Computed values

formula & space group & case & functional & remark & result \\
\hline
Ta5W4Ru & P4/mmm, no. 123 & - & DFT (r2SCAN) & - & density of states within about 0.2 eV of the Fermi level 0.494 states/eV per atom \\
Zr5Te4 & I4/m, no. 87 & Se-for-Te substitution, on 1 of 12 sublattice sites & HISS & - & density of states within about 0.4 eV of the Fermi level 0.510 states/eV per atom \\
Fr2RbSb & P63/mmc, no. 194 & - & DFT (PBEsol) & - & elastic constant C33 21.02 GPa; elastic constant C44 4.34 GPa; Poisson's ratio (Hill average) 0.297; longitudinal speed of sound in a polycrystal 1.817 km/s; transverse speed of sound in a polycrystal 0.976 km/s; elastic Debye temperature 86.63 K \\
MoCoRhCu & I-4m2 & - & r2SCAN+rVV10 & - & density of states within about 0.4 eV of the Fermi level 0.653 states/eV per atom; energy of mixing from MoRh2Cu and MoCo2Cu in the I4/mmm structure 21.16 meV/atom \\
ordered Zr0.25Ti1.75C & Pm, no. 6 & neutral vacancy on the C sublattice (site 1 of 3), relative to the pure elements, supercell of 36 atoms & r2SCAN+SOC & doubtful: it includes the strain energy of another functional's geometry & formation energy 3.0 eV \\
BiSO3F & P21/m, no. 11 & - & DFT (PBEsol) & - & volume 17 Å³ per atom \\
MgHg6Te7 & Cm, no. 8 & - & DFT (r2SCAN) & - & lattice constant a 8.045 Å; lattice constant b 4.645 Å; lattice constant c 26.56 Å \\
ordered Rb0.5K0.5FeSe2 & C2, no. 5 & - & WC & - & calculated widest gap near the Fermi level 0.538 eV; calculated gap between filled and empty levels 0.538 eV \\
AgSnBi & F-43m & - & DFT (PBEsol) & - & bulk modulus 65 GPa \\
Na2HgBr4 & Cmmm, no. 65 & neutral vacancy on the Hg sublattice, supercell size: 28 atoms & DD-RSH-CAM & - & calculated widest gap near the Fermi level 2.792 eV; net spin moment of the cell 2 μB; largest spin moment on one atom 0.245 μB \\
La2CuPd5Al & Cm, no. 8 & - & DFT (PBEsol) & - & formation energy -0.7 eV per atom \\
LaPd2Ga & P63/mmc, no. 194 & - & vdW-DF3-opt1 & - & density of states within about 0.2 eV of the Fermi level 0.526 states/eV per atom \\
(11-20)-oriented MgAs2O6 surface & P-31m, no. 162 & 4.8 Å thick film & DFT (PBEsol) & - & electron affinity 5.7 eV \\
Ca2Pd6Ga & C2/m & (001) surface, 17.6 Å film & DFT (PBEsol) & - & density of states within about 0.2 eV of the Fermi level 0.406 states/eV per atom \\
Ba3Pd2Ge4 & C2/m, no. 12 & - & DFT (PBEsol) & - & calculated band gap 0.0 eV \\
SrRh6Sb3As & P-6m2, no. 187 & Ru-for-Rh substitution (11-fold site), on 1 of 18 sublattice sites & DFT (PBEsol) & - & density of states within about 0.4 eV of the Fermi level 0.468 states/eV per atom \\